MgBi2F8 (C2/m) was studied in r²SCAN, where its ΔEf equals -2.92 eV per atom.

Ta2Au3 (Fmmm) was studied in r²SCAN, where its mean atomic volume equals 17.4 Å3/atom.

Within r²SCAN, In4GaSb5 (I-4) is found to have a ΔEf of -0.24 eV per atom.

Within DSH, AlBN2 (Cm) (-1.5% biaxial strain in the (001) plane) is found to have a computed min. direct gap of 5.528 eV.

MgInGa4S8 (F-43m) (-3% uniaxial strain along [111], other dimensions held) was studied in HSE06, where its computed band gap equals 0.00 eV.

ScGa2AlN4 (R-3m) was studied in PET-MAD-S 1.6 (machine-learned potential), where its frequency of the lowest Γ-point optical mode (negative values denote imaginary frequencies) equals 107.4 cm⁻¹.

BaRhCl6 (R-3m) was studied in GGA-PBEsol, where its mean atomic volume equals 24.1 Å3/atom.

Within GGA-PBEsol, ScYN2 (Pmmm) is found to have a mean atomic volume of 12.8 Å3/atom.

Within LDA, YHBr2 (P63/mmc) (+2.4% biaxial strain in the (0001) plane) is found to have a frequency of the lowest Γ-point optical mode (negative values denote imaginary frequencies) of 26.66 cm⁻¹.

In the lab, Sr2MnO4 (I4/mmm) shows an ordered moment of 2.42 μB (K2NiF4 type, for Mn, along c, neutron diffraction). Within r2SCAN-L, Ruddlesden-Popper Sr2MnO4 (remark: not the ground state) is found to have a maximum local spin moment of 2.595 μB.

Within TPSS, Yb2Ag3RuSi4 (C222) is found to have an electronic DOS in a window of about ±0.4 eV centered on the Fermi energy of 0.456 states/eV per atom.

Within GGA-PBEsol, Na5CuSbAs (R3m) is found to have a hole effective mass (harmonic mean over directions) of 0.439 mₑ, a G_VRH of 7.10 GPa, a VRH Young's modulus of 19.50 GPa, a second-order elastic constant C11 of 46.12 GPa and a second-order elastic constant C12 of 23.09 GPa.

Within r2SCAN+D3(BJ), GeAsSe (Pnna) (-1.5% biaxial strain in the (001) plane) is found to have a distance from Se to its farthest first-shell neighbor of 2.370 Å and an out-of-plane strain normal to (001) of 1.336 %.

Cd3STeSe (Cm) was studied in GGA-PBEsol, where its ΔEf equals -0.50 eV per atom.

Within r2SCAN+D3(BJ)-ATM, CaMg2CdO4 (Cmmm) (+1.5% biaxial strain in the (001) plane) is found to have a mean atomic volume of 11.8 Å3/atom.

BeCdO2 (I-42d) (at 3 GPa) was studied in r2SCAN+D3(BJ)-ATM, where its mean atomic volume equals 10.1 Å3/atom.

B3AlAsSb3 (R3m) was studied in GGA-PBEsol (remark: without LO-TO splitting), where its maximum zone-center phonon frequency (no LO-TO splitting) equals 588 cm⁻¹.

Within GGA-PBEsol, Nb2CoSi2 (Immm) (remark: without LO-TO splitting) is found to have a maximum zone-center phonon frequency (no LO-TO splitting) of 490 cm⁻¹.

TaRuAs (F-43m) (+3% biaxial strain in the (111) plane, other dimensions held) was studied in HSE06, where its computed min. direct gap equals 1.093 eV.

Within optB88-vdW, TiPt2Se5Te (Cm) is found to have a ΔEf of -0.55 eV per atom.

MgCdPt2In2 (P-4m2) (+2% biaxial strain in the (001) plane) was studied in HSE06, where its mean atomic volume equals 21.8 Å3/atom.

CuAgB2S4 (I-4) (+1.2% biaxial strain in the (100) plane) was studied in HLE17, where its computed band gap equals 3.07 eV.

Within HSE06, ScIrCoAl (F-43m) is found to have an electronic DOS in a window of about ±0.2 eV centered on the Fermi energy of 0.045 states/eV per atom, a G_VRH of 122.8 GPa, a VRH Young's modulus of 302.3 GPa, a second-order elastic constant C11 of 338.2 GPa, a second-order elastic constant C12 of 111.0 GPa and a second-order elastic constant C44 of 129.4 GPa.

InGa3NP2As (Pmm2) was studied in MACE-MPA-0 (machine-learned potential), where its frequency of the lowest Γ-point optical mode (negative values denote imaginary frequencies) equals 69.02 cm⁻¹.

Within TASK, Fr2AgScBr2Cl4 (I4/mmm) is found to have a computed band gap of 3.79 eV.

TlVF6 (R-3m) was studied in LDA (remark: doubtful), where its CBM effective mass equals 1.74 mₑ.

Within rev-vdW-DF2, KCuS (Pnma) is found to have a computed min. direct gap of 1.754 eV.

Within GLLB-SC, Ga2BP3 (P3m1) is found to have a hole effective mass (harmonic mean over directions) of 0.258 mₑ.

TaMn4Ru (F-43m) (+1% biaxial strain in the (111) plane) was studied in HSE06, where its electronic DOS in a window of about ±0.2 eV centered on the Fermi energy equals 0.476 states/eV per atom, its strain energy Es equals 3.663 meV atom⁻¹ and its mean in-plane normal stress in the tension-positive convention equals 4.919 GPa.

Within PET-OMAD-S (machine-learned potential), MgZn4Se5 (I-4) is found to have a frequency of the lowest Γ-point optical mode (negative values denote imaginary frequencies) of 71.24 cm⁻¹.

Within optB88-vdW, Sr3In2As4 (C2/m) is found to have a computed band gap of 0.18 eV.

GeZr2S3Se3 (P3m1) (-1.5% biaxial strain in the (10-10) plane) was studied in LDA, where its mean atomic volume equals 20.9 Å3/atom.